{"formula": "CoNiSi2", "sg": "No. 31", "xc": "DFT (PBE)", "cell volume per atom [Å3/atom]": 12.0}